HSEsol predicts that the (010) surface of InAl2P2As (space group Cm) (6.0 Å film) has an EA of 4.77 eV.
OFR2 gives intermetallic Mg3Y4Co2 (space group P2/m, No. 10) a calculated VBM–CBM gap of 0.00 eV.
PET-OMAD-S (machine-learned potential) predicts that intermetallic ZrTi3Pt4Pd8 (space group I4/mmm, No. 139) has a formation enthalpy of -0.80 eV atom⁻¹.
PBEsol predicts that a (001) slab of barium iridium phosphide (BaIrP) (space group Cmce, No. 64) (thickness t = 11.5 Å) has a DOS near E_F (about ±0.2 eV) of 0.940 states/eV per atom.
PBEsol+DMFT gives In2PbMnCl6 (space group R-3) a maximum dynamically screened moment of a d shell in the paramagnetic state of 4.849 μ_B and a max. instantaneous d moment of 4.864 μ_B.
PET-MAD-S 1.6 (machine-learned potential) predicts that Al2AsGa2Sb3 (space group Cm, No. 8) has a V/N of 27.5 Å3/atom.
r2SCAN+D3(BJ)-ATM predicts that a (001) slab of O2RbSb (space group C2/c, No. 15) (thickness t = 4.7 Å) has an EA of 1.81 eV.
r2SCAN predicts that Zr2Sn2FeCo (space group P4212) has a DOS near E_F (about ±0.4 eV) of 0.590 states/eV per atom, a spin polarization near the Fermi level of -18.70 % and a maximum site-projected spin moment of 2.019 μ_B.